Calculated properties

1. hexagonal Nb4InC2Bi(11-20) (P-6m2), 4.9 Å film: DFT-PBEsol surface energy γ 2.1 J/m²
2. Ti5Se4 (I4/m), (101) surface, 12.9 Å film: DFT-r2SCAN work function φ 3.5 eV
3. orthorhombic Ni4Hf3Ge2Si2 (Immm): DFT-r2SCAN D_calc 10.31 g/cc, mean nearest-neighbour distance 2.456 Å, a-axis length 3.844 Å, cell parameter along the b axis 6.398 Å, length of lattice vector c 12.72 Å, average nearest-neighbor distance around Hf (CN = 6) 2.751 Å
4. Sr2CaIr (Pnma), neutral Ir vacancy, 32-atom cell: DFT-HSE06 density of states within about 0.4 eV of the Fermi energy 0.512 states/eV per atom